Simulation summary

- beta-Si3N4, vacancy-carbon pair (VN–CN), N sites with 3 Si ligands, mean bond length 1.73 Å, and 3 Si ligands, mean bond length 1.74 Å, net spin moment 1 μB when the charge is -1 and 0 μB when it is -2, metastable geometry at charge -2: HISS + one-dimensional multiphonon theory with HSE06 coupling (remark: the pair isn't bound at some charges; depends on where the coupling is taken; such values missed their lab check badly, and real capture can be far faster) σ_n(T = 300 K) for direct multiphonon capture of an electron at a defect of charge -1 6.2e-20 cm²
- cubic MgZn3Se4 (P-43m, no. 215), tantalum-for-zinc substitution (TaZn), chemically ordered alloy: r2SCAN with HSE06 band edges (remark: such peaks were too low in GaN) emission peak energy for radiative electron capture in charge state +2 1.21 eV
- amorphous indium-zinc oxide (1:5 In:Zn), Zn atom (bonded to 4 O at 1.91 to 2.02 Å), undefected host, quenched structure no. 5: LAK on r2SCAN geometries (remark: such values missed their lab check; a learned potential made the glass) ⁶⁷Zn quadrupole coupling C_Q (eQV_zz/h) -15.8 MHz
- hexagonal TaSi2 (P6222, no. 180), one Cl atom captured by the Ta monovacancy, chlorine with 5 Si and 1 Ta in its coordination shell: DFT (r2SCAN) q_Bader(Cl) -0.91 e, Bader atomic volume of chlorine 16.3 Å^3
- amorphous indium-gallium oxide (3:1 In:Ga), In atom (bonded to 6 O; to 5 O without the defect; 3.23 Å from the defect) at interstitial H (charge -1; as a hydroxyl; nearest metals In at 2.5 Å, In at 2.5 Å, In at 2.6 Å, In at 2.8 Å and In at 3.2 Å): DFT (r2SCAN) (remark: such values missed their lab check, which had only other elements; a learned potential made the glass; metals trap two of the electrons, and in HSE06 such forms are almost never as stable as charge +1; includes a lasting rearrangement of the glass) quadrupole coupling constant C_Q of ¹¹⁵In -155 MHz, quadrupolar asymmetry 0.65
- gas-phase ligand-exchange reaction ScHCl2 + BH3 → ScH2Cl + BH2Cl: collision-limit rate theory on ωB97M-V//ωB97X-D3(BJ) (remark: not checked against measurements; no saddle was found, and the real rate may be far lower; the pair may be trapped as a complex) log10 of an upper bound on the fraction of collisions that lead to reaction at 100 °C in the high-pressure limit -16.9, log10 of an upper bound on the fraction of collisions that lead to reaction at 200 °C in the high-pressure limit -13.2, log10 of an upper bound on the fraction of collisions that lead to reaction at 300 °C in the high-pressure limit -10.8, log10 of an upper bound on the fraction of collisions that lead to reaction at 400 °C in the high-pressure limit -9.1
- O3* → O2* + O* on Ru(10-15) with 2.4 nm⁻² of preadsorbed N,N'-dimethylacetamidinate, 1.69 nm² cell, Me-amd: N,N'-dimethylacetamidinate: r2SCAN+rVV10//rev-vdW-DF2 (remark: the same calculation in rev-vdW-DF2 missed its lab check on clean surfaces' barriers; an adsorbed state may be short-lived; it may split as it lands; no saddle, as the path falls straight to the products; a reactant or product has no intact minimum) maximum energy along the proposed path relative to the separately adsorbed products 3.30 eV
- orthorhombic MgZnO2 (Pmc21, no. 26), manganese-for-magnesium substitution (MnMg), chemically ordered alloy: DD-RSH-CAM (remark: less sure for a partly filled d or f shell; the host's gap may be too wide; this method missed its lab check) (2+/+) double donor level above the valence band 0.88 eV, (2+/+) double donor level below the conduction band 4.85 eV, (+/0) donor level above the valence band 2.39 eV, (+/0) donor level below the conduction band 3.34 eV
- the gas-phase ligand exchange TaH2F3 + SiH4 → TaH3F2 + SiH3F: ωB97M-V//ωB97X-D3(BJ) (remark: not checked against measurements) singlet TS enthalpy relative to isolated reactants (T = 298 K) 55.5 kJ/mol
- bare (111)-oriented platinum surface, surface Pt atom (bonded to 9 Pt, and to Cl of the adsorbate; 0.1 Å above the adsorbate-free surface's top heavy atom) beside intact adsorbed SiMe3Cl, θ = 0.94 nm⁻²: r2SCAN+rVV10 (remark: at best metastable, as a reacted form is lower) shortest Pt-Pt bond distance 2.79 Å, d_max(Pt–Pt) 2.82 Å, bond length between surface Pt and adsorbate Cl 2.60 Å
- HfZrO4 (Pc, no. 7), tantalum-aluminum pair (TaHf–AlHf), polar orthorhombic phase, Hf and Zr in alternate (001) planes, charge 0, atom: Ta with 7 O at 1.93 to 2.25 Å, part of the defect: HSE06 ΔSCF on r2SCAN geometries (remark: such values missed their lab check, which had only other elements; the frozen core may make Ta's shifts 10 to 20% too large) Ta 4f binding energy minus that of tantalum substituting for hafnium in charge state +1 -0.38 eV
- (-111)-oriented monoclinic HfO2 after surface hydroxylation (2.3 × 10¹⁴ terminal and 2.3 × 10¹⁴ bridging OH groups/cm²), surface O atom (bonded to H and Hf, and to In of the adsorbate; 0.1 Å above the adsorbate-free surface's top heavy atom) beside the adsorbed product of the step O-H* + InMe3 → O-InMe2* + CH4, θ = 0.76 nm⁻²: r2SCAN on r2SCAN+rVV10 geometries (remark: the product may have lower forms) net Bader charge of the oxygen atom in the ground state -1.29 e, Bader atomic charge q(O) in the core-hole final state, hole charge counted -0.82 e
- zinc blende GaAs, fluorine-for-arsenic substitution (FAs), spin magnetic moments of 0 and 1 μB in charge states +2 and +1, respectively: DFT (r2SCAN) (remark: one charge is never the lowest (negative U); this method missed its lab check) (2+/+) double donor level above the valence band 0.50 eV, (2+/+) double donor level below the conduction band 0.46 eV
- α-cristobalite SiO2(101) with a single-silanol density of 4.9 nm⁻², band of the C-H stretch of CH2 bonded to two C (mixed with the symmetric C-H stretch of CH2 bonded to two C; one mode per cell) at the reacting site after the step O-H* + Ir(EtCp)(cod) → O-Ir(cod)* + EtCpH (cod = 1,5-cyclooctadiene), cell covering 1.6 square nanometres: r2SCAN+rVV10 (remark: such values missed their lab check in r2SCAN+rVV10; the product may have lower forms) harm. freq. 2988 1/cm, anharmonic wavenumber estimated from a Morse potential 2855 1/cm, harmonic band position after H → D exchange 2177 1/cm
- amorphous In-Ga-Zn oxide (In:Ga:Zn = 2:3:1), In atom (bonded to 5 O; to 6 O without the defect; 3.95 Å from the defect) at an O vacancy holding two H (charge +2; as one H on metal and a hydroxyl; the missing O was bonded to 1 In and 2 Ga; nearest metals Ga at 1.8 Å, In at 2.2 Å, Ga at 2.5 Å, Ga at 3.4 Å and Ga at 3.8 Å): DFT (r2SCAN) (remark: not checked against measurements; a learned potential made the glass; without the cell's charged background, about 0.2 eV higher per unit of positive charge; with the core hole its sign may differ) initial-state chemical shift of the In 1s binding energy from its mean in the defect-free film 0.33 eV, initial-state In 1s core-level binding energy shift relative to the same atom in the defect-free structure 0.25 eV
- product complex (PC) of the gas-phase protolysis reaction PtF6 + HN(CH3)2 → Pt(N(CH3)2)F5 + HF, on the triplet surface: ωB97X-D3(BJ) platinum–fluorine distance for the bond that the reaction cleaves 3.60 Å, Mayer bond index of the Pt-F bond that the reaction cleaves 0.03, hydrogen–nitrogen distance for the bond that the reaction cleaves 2.78 Å, Mayer bond index of the H-N bond that the reaction cleaves 0.00, distance between the Pt and N atoms that become bonded in the reaction 2.00 Å, MBO(Pt–N) for the bond formed during the reaction 0.68